Ir [Fm-3m], in uniaxial strain normal to (110), lateral lattice held by r²SCAN (remark: past the first instability in r2SCAN) => elastic strain energy per atom under a tensile strain of 12% 300.3 meV/atom, elastic strain energy per atom under a tensile strain of 15% 420.3 meV/atom, elastic strain energy per atom under a tensile strain of 18% 542.3 meV/atom, elastic strain energy per atom under a tensile strain of 21% 661.3 meV/atom
Si3N4 [P63/m], β-Si3N4-type structure, in uniaxial strain normal to (0001), lateral lattice held by r²SCAN => elastic strain energy per atom under a tensile strain of 36% 1143.1 meV/atom
GaN [P6_3mc, hexagonal], ordered alloy formed by replacing 1 out of every 4 Ga atoms with Al, wurtzite structure, neutral Ga3AlN4 cell of symmetry P3m1, Al fills whole (0001) planes, in shear on (10-10) along [-12-10], other stresses relaxed by r²SCAN => energy increase ΔE relative to the unsheared crystal at 1.4% shear strain 0.8 meV/atom, energy increase ΔE relative to the unsheared crystal at 3.5% shear strain 5.0 meV/atom, energy increase ΔE relative to the unsheared crystal at 7% shear strain 20.1 meV/atom, energy increase ΔE relative to the unsheared crystal at 10.5% shear strain 44.5 meV/atom, energy increase ΔE relative to the unsheared crystal at 14% shear strain 77.3 meV/atom, energy increase ΔE relative to the unsheared crystal at 17.5% shear strain 117.3 meV/atom
C [Fd-3m, cubic], ordered alloy formed by replacing 1 out of every 16 C atoms with N, neutral C15N cell of symmetry R3m, in shear on (111) along [11-2], other stresses relaxed by r²SCAN (remark: the cell distorts with no load, and only one orientation of that was followed) => energy increase ΔE relative to the unsheared crystal at 9.6% shear strain 70.3 meV/atom
AlN [P6_3mc, hexagonal], wurtzite structure, in tension along [10-11], other stresses relaxed by r²SCAN => elastic strain energy per atom under a tensile strain of 1% 1.0 meV/atom, elastic strain energy per atom under a tensile strain of 2.5% 6.3 meV/atom, elastic strain energy per atom under a tensile strain of 5% 25.0 meV/atom, elastic strain energy per atom under a tensile strain of 7.5% 55.4 meV/atom, elastic strain energy per atom under a tensile strain of 10% 96.6 meV/atom, elastic strain energy per atom under a tensile strain of 12.5% 147.2 meV/atom
RuAl [Pm-3m, cubic], in shear on (123) along [-1-11], other stresses relaxed by r²SCAN (remark: past the first instability in r2SCAN) => energy increase ΔE relative to the unsheared crystal at 21% shear strain 166.3 meV/atom, energy increase ΔE relative to the unsheared crystal at 24.5% shear strain 217.8 meV/atom, energy increase ΔE relative to the unsheared crystal at 26.2% shear strain 243.3 meV/atom, energy increase ΔE relative to the unsheared crystal at 28% shear strain 266.9 meV/atom
TaC [Fm-3m, cubic], in tension along [100], other stresses relaxed by r²SCAN (remark: past the first instability in r2SCAN) => elastic strain energy per atom under a tensile strain of 7.5% 104.8 meV/atom, elastic strain energy per atom under a tensile strain of 10% 168.7 meV/atom, elastic strain energy per atom under a tensile strain of 12.5% 238.5 meV/atom, elastic strain energy per atom under a tensile strain of 15% 310.5 meV/atom, elastic strain energy per atom under a tensile strain of 17.5% 382.0 meV/atom, elastic strain energy per atom under a tensile strain of 20% 451.6 meV/atom
BAs [F-43m, cubic], in shear on (111) along [11-2], other stresses relaxed by r²SCAN => energy increase ΔE relative to the unsheared crystal at 21% shear strain 186.6 meV/atom, energy increase ΔE relative to the unsheared crystal at 24.5% shear strain 241.5 meV/atom, energy increase ΔE relative to the unsheared crystal at 28% shear strain 299.7 meV/atom, energy increase ΔE relative to the unsheared crystal at 31.5% shear strain 360.1 meV/atom, energy increase ΔE relative to the unsheared crystal at 35% shear strain 422.1 meV/atom, energy increase ΔE relative to the unsheared crystal at 38.5% shear strain 485.1 meV/atom
AuAl2 [Fm-3m], fluorite-type structure, in tension along [100], other stresses relaxed by r²SCAN (remark: past the first instability in r2SCAN) => elastic strain energy per atom under a tensile strain of 32.5% 366.5 meV/atom, elastic strain energy per atom under a tensile strain of 35% 415.6 meV/atom, elastic strain energy per atom under a tensile strain of 37.5% 464.4 meV/atom, elastic strain energy per atom under a tensile strain of 40% 512.0 meV/atom
InP [F-43m, cubic], in shear on (001) along [100], other stresses relaxed by r²SCAN => energy increase ΔE relative to the unsheared crystal at 1.4% shear strain 0.7 meV/atom, energy increase ΔE relative to the unsheared crystal at 3.5% shear strain 4.5 meV/atom, energy increase ΔE relative to the unsheared crystal at 7% shear strain 18.0 meV/atom, energy increase ΔE relative to the unsheared crystal at 10.5% shear strain 40.5 meV/atom, energy increase ΔE relative to the unsheared crystal at 14% shear strain 71.8 meV/atom, energy increase ΔE relative to the unsheared crystal at 17.5% shear strain 111.9 meV/atom
GaAs [F-43m, cubic], in tension along [210], other stresses relaxed by r²SCAN => elastic strain energy per atom under a tensile strain of 15% 141.3 meV/atom, elastic strain energy per atom under a tensile strain of 17.5% 183.9 meV/atom, elastic strain energy per atom under a tensile strain of 20% 228.9 meV/atom, elastic strain energy per atom under a tensile strain of 22.5% 275.0 meV/atom, elastic strain energy per atom under a tensile strain of 25% 321.1 meV/atom, elastic strain energy per atom under a tensile strain of 27.5% 366.4 meV/atom
La2O3 [P-3m1, trigonal], A-type structure, in tension along [10-10], other stresses relaxed by r²SCAN => elastic strain energy per atom under a tensile strain of 15% 71.2 meV/atom, elastic strain energy per atom under a tensile strain of 17.5% 93.4 meV/atom, elastic strain energy per atom under a tensile strain of 20% 117.9 meV/atom, elastic strain energy per atom under a tensile strain of 22.5% 144.1 meV/atom, elastic strain energy per atom under a tensile strain of 24% 160.2 meV/atom, elastic strain energy per atom under a tensile strain of 25% 171.0 meV/atom
Cu [Fm-3m, cubic], in compression along [110], other stresses relaxed by r²SCAN (remark: past the first instability in r2SCAN) => strain energy at 20% compressive strain 701.1 meV/atom, strain energy at 22% compressive strain 947.0 meV/atom, strain energy at 24% compressive strain 1258.8 meV/atom, strain energy at 26% compressive strain 1652.2 meV/atom, strain energy at 28% compressive strain 2144.1 meV/atom, strain energy at 30% compressive strain 2756.3 meV/atom
Al2O3 [R-3c, rhombohedral], corundum-type structure, in shear on (01-12) along [0-111], other stresses relaxed by r²SCAN => energy increase ΔE relative to the unsheared crystal at 1.4% shear strain 1.0 meV/atom, energy increase ΔE relative to the unsheared crystal at 3.5% shear strain 6.3 meV/atom, energy increase ΔE relative to the unsheared crystal at 7% shear strain 25.3 meV/atom, energy increase ΔE relative to the unsheared crystal at 10.5% shear strain 56.8 meV/atom, energy increase ΔE relative to the unsheared crystal at 14% shear strain 100.2 meV/atom, energy increase ΔE relative to the unsheared crystal at 17.5% shear strain 153.6 meV/atom
SiC [F-43m, cubic], in shear on (111) along [11-2], other stresses relaxed by r²SCAN => energy increase ΔE relative to the unsheared crystal at 21% shear strain 188.6 meV/atom, energy increase ΔE relative to the unsheared crystal at 24.5% shear strain 247.0 meV/atom, energy increase ΔE relative to the unsheared crystal at 28% shear strain 310.3 meV/atom, energy increase ΔE relative to the unsheared crystal at 31.5% shear strain 377.4 meV/atom, energy increase ΔE relative to the unsheared crystal at 35% shear strain 447.6 meV/atom, energy increase ΔE relative to the unsheared crystal at 38.5% shear strain 520.2 meV/atom
Ta [Im-3m], in shear on (112) along [-1-11], other stresses relaxed by r²SCAN (remark: past the first instability in r2SCAN) => energy increase ΔE relative to the unsheared crystal at 17.5% shear strain 79.7 meV/atom, energy increase ΔE relative to the unsheared crystal at 19.1% shear strain 91.1 meV/atom, energy increase ΔE relative to the unsheared crystal at 21% shear strain 104.5 meV/atom, energy increase ΔE relative to the unsheared crystal at 24.5% shear strain 128.2 meV/atom
Ge [Fd-3m], in uniaxial strain normal to (111), lateral lattice held by r²SCAN => elastic strain energy per atom under a tensile strain of 1.2% 1.7 meV/atom, elastic strain energy per atom under a tensile strain of 3% 10.0 meV/atom, elastic strain energy per atom under a tensile strain of 6% 37.2 meV/atom, elastic strain energy per atom under a tensile strain of 9% 78.3 meV/atom, elastic strain energy per atom under a tensile strain of 12% 129.8 meV/atom, elastic strain energy per atom under a tensile strain of 15% 188.1 meV/atom
Si [Fd-3m], ordered alloy with C on 1 of 16 Si sites, neutral Si15C cell of symmetry F-43m, in tension along [111], other stresses relaxed by r²SCAN => elastic strain energy per atom under a tensile strain of 1% 1.2 meV/atom, elastic strain energy per atom under a tensile strain of 2.5% 7.2 meV/atom, elastic strain energy per atom under a tensile strain of 5% 27.9 meV/atom, elastic strain energy per atom under a tensile strain of 7.5% 60.1 meV/atom, elastic strain energy per atom under a tensile strain of 8.8% 79.6 meV/atom, elastic strain energy per atom under a tensile strain of 10% 100.6 meV/atom
MgO [Fm-3m], in shear on (110) along [1-10], other stresses relaxed by r²SCAN (remark: past the first instability in r2SCAN) => energy increase ΔE relative to the unsheared crystal at 17.5% shear strain 83.5 meV/atom, energy increase ΔE relative to the unsheared crystal at 21% shear strain 112.9 meV/atom, energy increase ΔE relative to the unsheared crystal at 24.5% shear strain 143.4 meV/atom, energy increase ΔE relative to the unsheared crystal at 28% shear strain 174.1 meV/atom, energy increase ΔE relative to the unsheared crystal at 31.5% shear strain 204.0 meV/atom
MoSi2 [I4/mmm, tetragonal], C11b structure, in tension along [100], other stresses relaxed by r²SCAN (remark: past the first instability in r2SCAN) => elastic strain energy per atom under a tensile strain of 15% 275.3 meV/atom, elastic strain energy per atom under a tensile strain of 16.4% 321.0 meV/atom, elastic strain energy per atom under a tensile strain of 17.5% 354.6 meV/atom, elastic strain energy per atom under a tensile strain of 18.1% 373.6 meV/atom, elastic strain energy per atom under a tensile strain of 18.8% 391.9 meV/atom, elastic strain energy per atom under a tensile strain of 20% 425.5 meV/atom
Mo [Im-3m, cubic], in shear on (123) along [11-1], other stresses relaxed by r²SCAN => energy increase ΔE relative to the unsheared crystal at 21% shear strain 229.2 meV/atom, energy increase ΔE relative to the unsheared crystal at 24.5% shear strain 290.1 meV/atom, energy increase ΔE relative to the unsheared crystal at 26.2% shear strain 321.0 meV/atom, energy increase ΔE relative to the unsheared crystal at 28% shear strain 351.1 meV/atom
LiNbO3 [R3c, rhombohedral], LiNbO3-type structure, in biaxial tension in (0001), equal strains in the plane, free along its normal by r²SCAN => energy relative to the unstrained crystal at 0.8% in-plane biaxial strain 0.8 meV/atom, energy relative to the unstrained crystal at 2% in-plane biaxial strain 5.2 meV/atom, energy relative to the unstrained crystal at 4% in-plane biaxial strain 20.5 meV/atom
LiTaO3 [R3c], LiNbO3-type structure, in uniaxial strain normal to (0001), lateral lattice held by r²SCAN => elastic strain energy per atom under a tensile strain of 1.2% 1.2 meV/atom, elastic strain energy per atom under a tensile strain of 3% 7.9 meV/atom, elastic strain energy per atom under a tensile strain of 6% 30.9 meV/atom, elastic strain energy per atom under a tensile strain of 9% 66.6 meV/atom
In [I4/mmm], body-centred tetragonal structure, in tension along [110], other stresses relaxed by r²SCAN (remark: in r2SCAN the structure is unstable, or nearly so, even before it's strained; past the peak, where the crystal may have given way) => elastic strain energy per atom under a tensile strain of 2.8% 0.8 meV/atom
SiO2 [P3_121, trigonal], α-quartz structure, in tension along [2-1-10], other stresses relaxed by r²SCAN => elastic strain energy per atom under a tensile strain of 30% 406.4 meV/atom, elastic strain energy per atom under a tensile strain of 32.5% 479.3 meV/atom
TaN [P-6m2, hexagonal], WC-type structure, in tension along [2-1-10], other stresses relaxed by r²SCAN => elastic strain energy per atom under a tensile strain of 1% 1.9 meV/atom, elastic strain energy per atom under a tensile strain of 2.5% 11.8 meV/atom, elastic strain energy per atom under a tensile strain of 5% 45.5 meV/atom, elastic strain energy per atom under a tensile strain of 7.5% 97.7 meV/atom, elastic strain energy per atom under a tensile strain of 10% 164.8 meV/atom, elastic strain energy per atom under a tensile strain of 12.5% 244.0 meV/atom
TiN [Fm-3m, cubic], in uniaxial strain normal to (110), lateral lattice held by r²SCAN (remark: run without spin, though a magnetic state lies lower at the highest stress) => elastic strain energy per atom under a tensile strain of 1.2% 2.4 meV/atom, elastic strain energy per atom under a tensile strain of 3% 14.2 meV/atom, elastic strain energy per atom under a tensile strain of 6% 52.6 meV/atom
W [Im-3m], in shear on (112) along [11-1], other stresses relaxed by r²SCAN => energy increase ΔE relative to the unsheared crystal at 21% shear strain 290.1 meV/atom, energy increase ΔE relative to the unsheared crystal at 24.5% shear strain 370.8 meV/atom, energy increase ΔE relative to the unsheared crystal at 28% shear strain 457.8 meV/atom
BaTiO3 [P4mm, tetragonal], tetragonal perovskite structure, in shear on (010) along [001], other stresses relaxed by r²SCAN (remark: in r2SCAN the structure is unstable, or nearly so, even before it's strained) => energy increase ΔE relative to the unsheared crystal at 1.4% shear strain -1.3 meV/atom, energy increase ΔE relative to the unsheared crystal at 1.92% shear strain -0.8 meV/atom, energy increase ΔE relative to the unsheared crystal at 2.4% shear strain -0.1 meV/atom, energy increase ΔE relative to the unsheared crystal at 3.5% shear strain 2.0 meV/atom, energy increase ΔE relative to the unsheared crystal at 7% shear strain 15.1 meV/atom, energy increase ΔE relative to the unsheared crystal at 10.5% shear strain 36.4 meV/atom
CaF2 [Fm-3m], fluorite-type structure, in shear on (001) along [110], other stresses relaxed by r²SCAN (remark: past the first instability in r2SCAN) => energy increase ΔE relative to the unsheared crystal at 21% shear strain 58.4 meV/atom, energy increase ΔE relative to the unsheared crystal at 24.5% shear strain 75.8 meV/atom, energy increase ΔE relative to the unsheared crystal at 26.1% shear strain 83.8 meV/atom, energy increase ΔE relative to the unsheared crystal at 28% shear strain 93.4 meV/atom, energy increase ΔE relative to the unsheared crystal at 31.5% shear strain 109.9 meV/atom
NiAl [Pm-3m, cubic], in tension along [110], other stresses relaxed by r²SCAN (remark: past the first instability in r2SCAN) => elastic strain energy per atom under a tensile strain of 10% 74.8 meV/atom, elastic strain energy per atom under a tensile strain of 12.5% 112.1 meV/atom, elastic strain energy per atom under a tensile strain of 15% 153.9 meV/atom, elastic strain energy per atom under a tensile strain of 17.5% 199.2 meV/atom, elastic strain energy per atom under a tensile strain of 20% 246.6 meV/atom, elastic strain energy per atom under a tensile strain of 22.5% 294.6 meV/atom
Ni [Fm-3m], in shear on (111) along [11-2], other stresses relaxed by GGA-PBEsol => energy increase ΔE relative to the unsheared crystal at 15.8% shear strain 44.1 meV/atom, energy increase ΔE relative to the unsheared crystal at 17.5% shear strain 50.9 meV/atom